{"compound": "MgBeSi2As4", "space_group": "I-4, no. 82", "method": "DFT-PBEsol", "single-crystal elastic constant C13 [GPa]": 54.37, "single-crystal elastic constant C33 [GPa]": 107.4, "single-crystal elastic constant C44 [GPa]": 49.79, "VRH Poisson's ratio": 0.271, "polycrystalline longitudinal sound velocity [km/s]": 5.640, "polycrystalline transverse sound velocity [km/s]": 3.159}